Calculated properties

Crystal  Space group  Case  Functional  Remark  Result
monoclinic hafnium dioxide  -  (Y$_\text{Hf}$ + W$_\text{Hf}$) complex  hybrid DFT (HSE06)  some electrons of W_Hf(-3) may be the host's own  binding energy of the complex (n-type limit, E$_{F}$ = E$_{c}$, energy cost of separating the pair) -0.46 eV
quartz (silicon dioxide)  P3$_{2}$21  (As$_\text{Si}$ + As$_\text{Si}$) complex  PBE0  the host may rearrange around As_Si–As_Si(-2)  binding energy of the complex (As$_\text{Si}^{-}$ + As$_\text{Si}^{-}$ -> (As$_\text{Si}$-As$_\text{Si}$)$^{2-}$, energy cost of separating the pair) 0.53 eV
monoclinic zirconium oxide  -  (Sc$_\text{Zr}$ + F$_\text{O}$) complex  PBE0  -  binding energy of the complex (F$_\text{O}^{+}$ + Sc$_\text{Zr}^{0}$ -> (F$_\text{O}$-Sc$_\text{Zr}$)$^{+}$, energy cost of separating the pair) 0.18 eV; binding energy of the complex (F$_\text{O}^{+}$ + Sc$_\text{Zr}^{-}$ -> (F$_\text{O}$-Sc$_\text{Zr}$)$^{0}$, energy cost of separating the pair) 0.47 eV
beta-Ga2O3  C2/m  Al on Ga's site next to interstitial Ga  DFT (r2SCAN)  -  binding energy of the complex (Al$_\text{Ga}^{0}$ + Ga$_\text{i}^{3+}$ -> (Al$_\text{Ga}$-Ga$_\text{i}$)$^{3+}$, energy cost of separating the pair) 0.10 eV; binding energy of the complex (Al$_\text{Ga}^{0}$ + Ga$_\text{i}^{+}$ -> (Al$_\text{Ga}$-Ga$_\text{i}$)$^{+}$, energy cost of separating the pair) -0.03 eV
α-aluminium oxide  R$\bar{3}$c  (Ge$_\text{Al}$ + C$_\text{Al}$) complex  hybrid DFT (HSE06)  C_Al–Ge_Al(-6) has rearranged away from the named sites; some electrons of C_Al–Ge_Al(-6) may be the host's own; C_Al–Ge_Al(-6) may not be converged; the host may rearrange around C_Al(-3); some electrons of Ge_Al(-3) may be the host's own  binding energy of the complex (n-type limit, E$_{F}$ = E$_{c}$, energy cost of separating the pair) 1.72 eV